Simulation summary

| Formula | Symmetry | Functional | Result | observed |
|---|---|---|---|---|
| Sr3Bi2O | Cmcm | r2SCAN+rVV10 | density 6.32 g/cm³; energy above competing phases 42 meV/atom; cohesive energy 3.96 eV/atom; states at Fermi level 0.15 per eV per atom | - |
| TiPd7I | P-1 | r2SCAN+rVV10 | density 9.93 g/cm³; energy above competing phases 70 meV/atom; cohesive energy 4.49 eV/atom; states at Fermi level 0.77 per eV per atom | - |
| Sc8ON7 | Fm-3m | r2SCAN meta-GGA | density 4.35 g/cm³; cohesive energy 6.65 eV/atom; states at Fermi level 0.116 per eV per atom | - |
| Co4Zn2N | Cmmm | r2SCAN meta-GGA | density 8.44 g/cm³; energy above competing phases 48 meV/atom; cohesive energy 3.81 eV/atom; states at Fermi level 0.41 per eV per atom | - |
| Zn23PdO24 | C2/m | r2SCAN meta-GGA | density 7.01 g/cm³; energy above competing phases 130 meV/atom; cohesive energy 3.67 eV/atom | - |
| CaSe | P63/mmc | r2SCAN meta-GGA | density 3.73 g/cm³; energy above competing phases 77 meV/atom; cohesive energy 4.55 eV/atom | CaSe (Fm-3m): density 3.82 g/cm³, cohesive energy 185 kcal/mol (six-coordinate structure) |
| BaCaFe2O5 | P4/mmm | r2SCAN+U | density 5.34 g/cm³; energy above competing phases 6 meV/atom | - |
| CuIn3Se5 | P2_1 | r2SCAN+rVV10 | density 5.55 g/cm³; energy above competing phases 28 meV/atom; cohesive energy 3.43 eV/atom | - |
| CsNaLu2Te4 | Cmcm | r2SCAN+rVV10 | density 6.21 g/cm³; energy above competing phases 167 meV/atom; cohesive energy 4.01 eV/atom | - |
| CsKNaPO4 | P2_13 | r2SCAN meta-GGA | density 3.52 g/cm³; energy above competing phases 47 meV/atom; cohesive energy 4.51 eV/atom | - |
| CaCu16In8B7Se31Br | P1 | r2SCANh | density 5.61 g/cm³; energy above competing phases 64 meV/atom | - |
| Ba3ScRhAsO4 | P4/nmm | r2SCAN+rVV10 | density 6.25 g/cm³; cohesive energy 5.81 eV/atom; states at Fermi level 0.182 per eV per atom | - |